Crystal & Symmetry & Case & Method & Result \\
\hline
PdNi$_{3}$Ge$_{2}$Si$_{2}$ & Pm & - & GGA-PBEsol & D(E) averaged from about 0.2 eV below to about 0.2 eV above E$_{F}$ 0.298 states/eV per atom \\
VZrTiS$_{6}$ & - & isolated sheet & GGA-PBEsol & D(E) averaged from about 0.2 eV below to about 0.2 eV above E$_{F}$ 0.530 states/eV per atom; DOS spin polarization near E$_{F}$ 92.48 %; maximum spin magnetic moment on a single atom 0.917 Bohr magnetons \\
Au$_{4}$Ag & C2/m & uniaxial [010] strain of +1.5% & GGA-PBE & D(E) averaged from about 0.2 eV below to about 0.2 eV above E$_{F}$ 0.268 states/eV per atom \\
rutile CrO2 & P42/mnm & +1% uniaxial strain along [001] & PBEsol+U & D(E) averaged from about 0.2 eV below to about 0.2 eV above E$_{F}$ 0.129 states/eV per atom; DOS spin polarization near E$_{F}$ 100 %; maximum spin magnetic moment on a single atom 2.343 Bohr magnetons \\